Crystal	Space group	Case	Functional	Remark	Maximum stable charge state [e]	Lowest stable defect charge state [e]
MgZn3Se4	P-43m	Sc on Zn's site, an ordered alloy	r²SCAN with HSE06 band edges	a further charge may be stable; this method missed its lab check	1	0.00
rhombohedral BaTiO3	R3m	Rh on Ba's site	HSE06	-	3	-1